## Pt1 Se6 V2 [C2/m]
HSE06+D3(BJ) results
net moment: 0.3 μB/atom

## Mn1 Nb1 O6 Zn2 [P1]
HSE06 results
net moment: 0.4 μB/atom

## Ba1 Ru1 Y3, slab cut parallel to the (001) plane, ~13 Å thick, indexed on the ordered crystal's axes, outermost Ba replaced by Sr
HSE06 results
net moment: 0.1 μB/atom

## Ni8 Sb1 [I4/mmm], (110) surface plane, film thickness 10.6 Å
r2SCAN results
net moment: 0.4 μB/atom

## Cu5 Ni1 Pt4, slab cut parallel to the (100) plane, thickness ≈ 13 Å, indices referred to the ordered cell
BLYP results
net moment: 0.1 μB/atom

## Fe4 Pd2 Pt3 [C2/m], (100) surface plane, film thickness 8.0 Å
PBEsol results
net moment: 1.6 μB/atom

## Co7 Nb2, slab cut parallel to the (001) plane, thickness of about 12 Å, with substitution of the outermost Co by Ni
HSE06 results
net moment: 1.1 μB/atom

## Co1 Ni1 [P-6m2], (11-20) surface plane, film thickness 3.7 Å
BEEF-vdW results
net moment: 1.3 μB/atom

## PtNi2Cu3 [R-3m], (0001) surface, 18.8 Å film
r2SCAN results
net moment: 0.2 μB/atom

## Cu1 Fe2 Pd6 [Fmmm]
r2SCAN results
net moment: 1.0 μB/atom

## UBi [Fm-3m]
HSE06 results
net moment: 1.5 μB/atom

## Mn4 Nb5 Ru1 [P4/mmm], (110) surface plane, film thickness 6.5 Å
HSE06 results
net moment: 0.6 μB/atom

## C2 Mn1 O6 [R-3], 2D sheet, 4-layer
HSE06 results
net moment: 0.3 μB/atom

## Ge1 Mn1 Zr1, slab cut parallel to the (001) plane, ~14 Å thick, indexed on the ordered crystal's axes, outermost Zr replaced by Ta
PBEsol results
net moment: 0.1 μB/atom

## RbRuF6, (11-20) film, about 8 Å thick, with Br for the outermost F
HISS results
net moment: 0.4 μB/atom

## Fe1 Ni1 Pd1 Pt1 [R3m], (11-20) surface plane, film thickness 4.0 Å
PBEsol results
net moment: 1.2 μB/atom

## sodium nickel oxide (NaNiO2) [P2_1/c], (010) surface plane, film thickness 7.5 Å
HSE06 results
net moment: 0.2 μB/atom

## Al3 Fe4 Ga1 Ir4 Mn4 [P-43m]
LDA results
net moment: 0.7 μB/atom

## TiVO3 [P21/m]
LDA results
net moment: 0.0 μB/atom

## SrMnGe [P4/nmm]
HSE12 results
net moment: 1.3 μB/atom

## Fe1 Pt5 Zn4 [P4/mmm], (101) surface plane, film thickness 11.1 Å
optB88-vdW results
net moment: 0.4 μB/atom

## O6 V2 W1 [P4_2/mnm], (001) surface plane, film thickness 17.2 Å
LDA+U results
remark: doubtful: the cells may differ in a second way, such as a distortion that only some of them made, so their differences needn't come from the stated change
net moment: 0.3 μB/atom

## F4 Mn1 Zn1 [P2_1/c], (010) surface plane, film thickness 4.8 Å
LDA+U results
remark: not the ground state
net moment: 0.8 μB/atom

## Co2 V2 Zn1 [P4/mbm], (100) surface plane, film thickness 10.1 Å
PBEsol results
net moment: 0.3 μB/atom

## Co2 Nb1 Te3 [P2_1/m], 2D sheet, 2-layer
HSE06 results
net moment: 0.5 μB/atom

## Fe1 Ir5 [Cm], (010) surface plane, film thickness 5.4 Å
LDA results
net moment: 0.5 μB/atom

## Ni1 Pt2 Ru3 [Cm], (010) surface plane, film thickness 4.1 Å
HSE03 results
net moment: 0.9 μB/atom

## L12 CrPt3 [Pm-3m], (311) surface, 3.5 Å film
r2SCAN results
net moment: 0.8 μB/atom

## Fe6 Ga1 [R-3m], (0001) surface plane, film thickness 17.1 Å
r2SCAN results
net moment: 2.3 μB/atom

## FeCoPd4 [P4/mmm], (110) surface, 7.6 Å film
GAM results
net moment: 1.1 μB/atom

## Al2 C1 Ti6 [Fm-3m], (111) surface plane, film thickness 18.9 Å
PBEsol results
net moment: 0.2 μB/atom

## F8 Ni1 Pd2 [C2/m]
WC results
remark: not the ground state; doubtful
net moment: 0.2 μB/atom